{"formula": "FeCl2F6", "sg": "R-3", "case": "same cell size and shape as OsCl2F6", "xc": "PBEsol+DMFT", "max. long-lived d moment (PM state) [Bohr magnetons]": 2.960, "maximum short-time (τ = 0) d-shell moment [Bohr magnetons]": 3.179}
{"formula": "FeNi2Ga", "sg": "I4/mmm", "case": "same cell size and shape as FePt2Ga", "xc": "PBEsol+DMFT", "max. long-lived d moment (PM state) [Bohr magnetons]": 2.647, "maximum short-time (τ = 0) d-shell moment [Bohr magnetons]": 2.816}
{"formula": "ZrTi2SnS8", "sg": "P3m1", "xc": "PBEsol+DMFT", "max. long-lived d moment (PM state) [Bohr magnetons]": 0.000, "maximum short-time (τ = 0) d-shell moment [Bohr magnetons]": 1.420}
{"formula": "MgTiS3", "sg": "C2/c", "case": "same cell size and shape as MgSiS3", "xc": "PBEsol+DMFT", "max. long-lived d moment (PM state) [Bohr magnetons]": 0.061, "maximum short-time (τ = 0) d-shell moment [Bohr magnetons]": 1.473}
{"formula": "V3MnGa2C2", "sg": "P-3m1", "case": "P-3m1 ordering, 17% unlike pairs", "xc": "PBEsol+DMFT", "max. long-lived d moment (PM state) [Bohr magnetons]": 1.656, "maximum short-time (τ = 0) d-shell moment [Bohr magnetons]": 2.477}
{"formula": "C12H14MnN4O14", "sg": "P-1", "case": "at 1 GPa", "xc": "PBEsol+DMFT", "max. long-lived d moment (PM state) [Bohr magnetons]": 4.731, "maximum short-time (τ = 0) d-shell moment [Bohr magnetons]": 4.759}
{"formula": "IrMn", "sg": "P4/mmm", "xc": "PBEsol+DMFT", "max. long-lived d moment (PM state) [Bohr magnetons]": 1.731, "maximum short-time (τ = 0) d-shell moment [Bohr magnetons]": 2.611, "quasiparticle mass renormalisation": 3.334}
{"formula": "BaZrPd2Sb2", "sg": "P-3m1", "case": "(0001)-plane biaxial strain: -3%", "xc": "PBEsol+DMFT", "max. long-lived d moment (PM state) [Bohr magnetons]": 0.021, "maximum short-time (τ = 0) d-shell moment [Bohr magnetons]": 0.695, "quasiparticle mass renormalisation": 1.007}